| Crystal | Space group | Theory | Result |
|---|---|---|---|
| hexagonal Sc3NiRu2In3 | P-62m | r2SCAN | modulus of rigidity 33.2 GPa; Young's modulus 91.1 GPa; Poisson's ratio σ 0.37; volumetric mass density 7.49 g/cm^3; bulk modulus B 116 GPa; universal anisotropy 0.71 |
| monoclinic Pd2Ag3Au2 | C2/m | r2SCAN | average Bader charge of Pd -0.06 e; average Bader charge of Ag 0.19 e; average Bader charge of Au -0.23 e |
| triclinic La2NiPuO8 | P-1 | r2SCAN+U shifted to the HSE06 gap | zero-frequency electronic refractive index 2.32; electronic contribution to the dielectric constant 5.38; refractive index at a wavelength of 589 nm 2.51; static electronic birefringence 0.389; Δn(589 nm) 0.497; direct optical absorption onset E_onset at 1 μm⁻¹ 2.56 eV |
| ε-iron oxyhydroxide | - | r2SCAN+U | electron effective mass along [100] 1.4 m_e; electron m* (∥ b) 25 m_e |
| monoclinic AgSc(CO3)2 | C2/c | r2SCAN | nearest-neighbour C–O distance 1.25 Å; nearest-neighbour Sc–O distance 2.08 Å; nearest-neighbour Ag–O distance 2.23 Å |
| orthorhombic Sc2Ni2Cu | Immm | r2SCAN | E_f -0.41 eV/atom |
| tetragonal CaSc2Mg | P4mm | r2SCAN | ⟨V_Bader⟩(Ca) 18.6 Å³; ⟨V_Bader⟩(Sc) 27.4 Å³; ⟨V_Bader⟩(Mg) 33.8 Å³ |
| Ba2FeSnO6 | Fm-3m | r2SCAN+U | absorption cross section per particle volume (C_abs/V) for a small sphere immersed in water, 400 to 700 nm 8.5 μm²/μm³; absorption cross section per particle volume (C_abs/V) for a small sphere immersed in water, 700 to 1350 nm 21 μm²/μm³ |
| cubic TiRhIrZn | F-43m | r2SCAN | bulk elastic modulus 231 GPa |
| monoclinic La5YBi6 | C2/m | r2SCAN+rVV10 | La 5d orbital occupancy per atom 1.9; La 4f orbital occupancy per atom 0.2; band center ε_4f − E_F of occupied La states -1.19 eV; Y 4d orbital occupancy per atom 1.8; Bi 6s orbital occupancy per atom 1.6; band center ε_6s − E_F of occupied Bi states -10.30 eV |
| trirutile-type LiV2F6 | - | r2SCAN+U | average Bader charge of Li 0.92 e; average Bader charge of V 1.90 e; average Bader charge of F -0.79 e |
| triclinic C14H10O2N4 | P-1 | HSE06 | calculated E_g 3.98 eV |